First-principles data

Sc3Zn2In (P4/mmm) was studied in HSE06, where its density of electronic states g(E) within roughly 0.2 eV on either side of the Fermi level equals 0.456 states/eV per atom.
Within r2SCAN-L, BaCaSi₄ (P3̄m1) is found to have a density of electronic states g(E) within roughly 0.2 eV on either side of the Fermi level of 0.204 states/eV per atom.
Ca2AlC4 (I4/mmm) was studied in r2SCAN+D3(BJ), where its density of electronic states g(E) within roughly 0.2 eV on either side of the Fermi level equals 0.514 states/eV per atom.
Within PBEsol, WRu2Ni (I4/mmm) is found to have a density of electronic states g(E) within roughly 0.2 eV on either side of the Fermi level of 1.063 states/eV per atom and an average band velocity magnitude at E_F of 3.946 10⁵ m/s.
Ti₃Sn (Pm3̄m) ([111] axis strained by +1%, remaining dimensions unchanged) was studied in PBEsol, where its density of electronic states g(E) within roughly 0.2 eV on either side of the Fermi level equals 1.468 states/eV per atom, its strain-induced change in total energy equals 1.340 meV per atom and its uniaxial stress σ (positive in tension) equals 2.393 GPa.
Hf₂ZrVN₂ (Pm) (in the Hf₂TiVN₂ lattice) was studied in revTPSS, where its density of electronic states g(E) within roughly 0.2 eV on either side of the Fermi level equals 0.427 states/eV per atom.
Ta₄ZrRh (P4/mmm) was studied in r²SCAN, where its density of electronic states g(E) within roughly 0.2 eV on either side of the Fermi level equals 0.928 states/eV per atom, its direction-averaged Drude plasma frequency equals 5.239 eV, its basal-plane Drude plasma energy ħω_p equals 5.806 eV, its ω_p ∥ c equals 3.864 eV, its mean ρ_0 × λ over crystal directions equals 8.488 10⁻¹⁶ Ω m² and its ρλ perpendicular to the c-axis equals 7.179 10⁻¹⁶ Ω m².
RhZnCu4 (F-43m) (on the lattice of RhAuCu4) was studied in HISS, where its density of electronic states g(E) within roughly 0.2 eV on either side of the Fermi level equals 0.341 states/eV per atom.
Y3Cu2Ag (P4/mmm) (on the lattice of Y3Au2Ag) was studied in r²SCAN, where its density of electronic states g(E) within roughly 0.2 eV on either side of the Fermi level equals 0.588 states/eV per atom, its direction-averaged Drude plasma frequency equals 4.694 eV, its basal-plane Drude plasma energy ħω_p equals 4.826 eV, its ω_p ∥ c equals 4.421 eV, its mean ρ_0 × λ over crystal directions equals 13.17 10⁻¹⁶ Ω m² and its ρλ perpendicular to the c-axis equals 12.19 10⁻¹⁶ Ω m².
Within PBEsol, alpha-Sr2VO4 (I4/mmm) (+3% biaxial strain in the (001) plane) is found to have a density of electronic states g(E) within roughly 0.2 eV on either side of the Fermi level of 0.438 states/eV per atom, a degree of spin polarisation around E_F of 84.88 %, a maximum site-projected spin moment of 0.639 Bohr magnetons, a strain-induced change in total energy of 18.50 meV per atom and an average in-plane normal stress (+ tensile, − compressive) of 6.675 GPa.
Within PBEsol, InAl₃N₃As (Pm) (external pressure of 4 GPa) is found to have a density of electronic states g(E) within roughly 0.2 eV on either side of the Fermi level of 0.072 states/eV per atom.
TiTa (P2₁/m) was studied in r²SCAN, where its density of electronic states g(E) within roughly 0.2 eV on either side of the Fermi level equals 1.278 states/eV per atom, its average band velocity magnitude at E_F equals 2.732 10⁵ m/s, its direction-averaged Drude plasma frequency equals 4.455 eV and its mean ρ_0 × λ over crystal directions equals 8.979 10⁻¹⁶ Ω m².
A15 niobium-germanium was studied in HISS+SOC, where its density of electronic states g(E) within roughly 0.2 eV on either side of the Fermi level equals 1.043 states/eV per atom.
Within r2SCAN+SOC, Ta₂ZnAl (Amm2) (+2% (001) biaxial strain) is found to have a density of electronic states g(E) within roughly 0.2 eV on either side of the Fermi level of 0.435 states/eV per atom, an average band velocity magnitude at E_F of 3.984 10⁵ m/s, a strain-induced change in total energy of 13.28 meV per atom and an average in-plane normal stress (+ tensile, − compressive) of 6.419 GPa.
YAu (Cmcm) was studied in HSEsol, where its density of electronic states g(E) within roughly 0.2 eV on either side of the Fermi level equals 0.619 states/eV per atom and its average band velocity magnitude at E_F equals 4.103 10⁵ m/s.
InAu₂Al (P4/mmm) was studied in LDA, where its density of electronic states g(E) within roughly 0.2 eV on either side of the Fermi level equals 0.353 states/eV per atom and its average band velocity magnitude at E_F equals 10.86 10⁵ m/s.